DFT results

[r²SCAN + T-matrix and Boltzmann transport] zincblende GeSi in F-43m, Ir_Si, ordered model, charge +1, no free-carrier scattering, 1e20 defects/cm³ (remark: this method missed its lab check on dopants that give free carriers; the real, disordered material conducts heat much less well): reduction in lattice thermal conductivity at 300 K = 70 %, added lattice thermal resistivity Δ(1/κL) at 300 K = 18 m K/kW